Computed values

* Zn4Cd2S5Se [Pm, #6], Ga incorporated on the Cd sublattice (GaCd) (next to 3 S and 1 Se), 1/4 substitution: DFT (LDA) (remark: doubtful: it includes the strain energy of another functional's geometry) energy of substitution 0.8 eV
* Sr2Au [I4/mcm], Zn substituting for Au, 1 in 8: r2SCAN+SOC (remark: doubtful: it includes the strain energy of another functional's geometry) energy of substitution 1.4 eV